| Crystal | Space group | Case | Method | Remark | Result |
|---|---|---|---|---|---|
| Ca₂Pd₂In | C2/c | structure optimized with r2SCAN, axes chosen so that a > c > b | LAK | - | mean Fermi velocity vF 5.96 ×10⁵ m/s |
| amorphous SiO₂ surface with an OH density of 4.1 nm⁻² | - | bis(ethylcyclopentadienyl)ruthenium adsorbed on a full inhibitor layer of butanoic acid (bound by nPrCOOH + OH* → C4H7O2* + H2O; 3.4 per nm²), less one molecule per cell,, in-plane cell area 1.45 nm² | r2SCAN+rVV10 | one patch of a glass that a learned potential made; the slab has a lower form | closest C···H contact, C of the molecule to H of an inhibitor 2.62 angstrom; z(Ru, precursor) − z(top heavy atom, undisturbed layer) -0.3 angstrom; net QTAIM (Bader) charge of the adsorbed species 0.02 e |
| NF₃ on an a-InGaZnO₄ surface with an OH density of 6.9 nm⁻² | - | coverage 0.86 per nm², reacted: split into NOF (with O from the surface, unbound), F (on Ga and Zn) and F (on Ga), 2 F-N bonds opened | r2SCAN+rVV10 | not checked against measurements; one small patch, and a learned potential made the glass; the surface is metastable, as it has a lower form; other products may be lower | ΔE_ads, reactive, from the gas phase (exothermic < 0) -4.60 eV |
| cubic boron arsenide | - | iron dopant on a boron site, zero net charge, N↑ − N↓ = 1 | r2SCAN + T-matrix and Boltzmann transport | this method missed its lab check; leaves out scattering by the defect's spin or reorientation; rough, as its spin state depends on the k-points | defect density threshold for 10% suppression of κph at T = 300 K 3.5e+17 cm^-3; defect density threshold for 50% suppression of κph at T = 300 K 3.7e+18 cm^-3 |
| normal O site near the interface of an amorphous HfO₂ film on amorphous InGaZn₄O₇ | - | 6.7 Å into the amorphous InGaZn4O7 from interface 1, total charge +1, reaction: O-H → H on another O, sought towards the channel's middle | HSE06 | one path at one site in one model; not checked against measurements | activation energy of the reverse reaction 0.23 eV |
| orthorhombic Hf0.5Zr0.5O2(100) on amorphous SiO2 | - | Si atom (bonded to 4 O at 1.58 to 1.62 Å; 5.9 Å into the amorphous SiO2 from the interface) in a stack | PBEsol ΔSCF on HSE06 geometries | atoms' shifts narrowly missed their lab check; one small model of the interface; the alloy is an ordered stand-in; the frozen core made Si's shifts 12% too large in test molecules | Si 2p BE shift (reference: mean peak position inside the amorphous SiO₂ film) -0.15 eV; Si 2p binding energy shift without final-state screening, measured from the average line inside the amorphous SiO₂ -0.17 eV; electronic relaxation contribution to the Si 2p BE shift from the average over interior silicon atoms of the amorphous SiO₂ 0.02 eV |
| two-atom system of uncharged Sr and Sn in free space | - | ΔE = E_pair − ΣE_atom, lowest electronic state identified | scalar-relativistic LDA | not checked against measurements | interaction energy at a separation of 0.3 Å 11131.4 eV; interaction energy at a separation of 0.35 Å 7627.6 eV; interaction energy at a separation of 0.4 Å 5303.0 eV; interaction energy at a separation of 0.45 Å 3753.8 eV; interaction energy at a separation of 0.5 Å 2748.2 eV; interaction energy at a separation of 0.6 Å 1585.4 eV |
| acetylacetone (enol) adsorbed on Co(0001), with a full layer of H in fcc hollows | - | coverage 1.19 per nm², intact | r2SCAN+rVV10 | - | surface preparation energy (distortion to the adsorption geometry) 0.00 eV; energy cost of distorting the adsorbate from its free geometry to its adsorbed geometry 0.00 eV; interaction term of the adsorption energy, with adsorbate and surface in their deformed geometries -0.60 eV; non-local dispersion part of the adsorption energy -0.45 eV |